{"compound": "cesium praseodymium promethium sulfide (Cs₃Pr₂PmS₆)", "space_group": "C2/m", "system": "Pm_Pr", "method": "DD-RSH-CAM", "remark": "4f levels left out", "ε(0/2+) − E_v [eV]": 0.77, "E_c − ε(0/2+) [eV]": 2.94}
{"compound": "SrLaAgSe2S", "space_group": "Cmcm", "system": "N on S's site", "method": "DD-RSH-CAM", "remark": "further charges may be stable", "ε(−/0) − E_v [eV]": 0.62, "E_c − ε(−/0) [eV]": 1.93}
{"compound": "Y₄N₂S₃", "space_group": "Pnnm", "system": "Va_S, site 4g at 0.3 0.8 0", "method": "HSE", "remark": "further charges may be stable", "ε(+/2+) − E_v [eV]": 1.93, "E_c − ε(+/2+) [eV]": 0.20, "ε(0/+) − E_v [eV]": 2.07, "E_c − ε(0/+) [eV]": 0.05}
{"compound": "YCN₂F", "space_group": "P2₁/m", "system": "Yᵢ", "method": "r2SCAN with HSE06 band edges", "ε(+/3+) − E_v [eV]": 2.50, "E_c − ε(+/3+) [eV]": 2.05, "ε(0/+) − E_v [eV]": 3.45, "E_c − ε(0/+) [eV]": 1.11}
{"compound": "C6H3Cl2OTl", "space_group": "P21/c", "system": "H vacancy, site 4e at 0.14 0.68 0.57", "method": "r2SCAN+rVV10 with HSE06 band edges", "ε(−/0) − E_v [eV]": 1.51, "E_c − ε(−/0) [eV]": 2.27}
{"compound": "Bi₂TbO₄Br", "space_group": "P4/mmm", "system": "F_O", "method": "HSE", "remark": "4f levels left out", "ε(0/+) − E_v [eV]": 2.27, "E_c − ε(0/+) [eV]": 0.00}
{"compound": "CuGa3As2Te2", "space_group": "P-4m2", "system": "N on Te's site", "method": "r2SCAN+rVV10 with HSE06 band edges", "ε(−/0) − E_v [eV]": 0.04, "E_c − ε(−/0) [eV]": 0.90}
{"compound": "Nb2NiRuSn2", "space_group": "I-42d", "system": "C on Sn's site", "method": "r2SCAN with HSE06 band edges", "ε(3+/4+) − E_v [eV]": 0.26, "E_c − ε(3+/4+) [eV]": 0.31}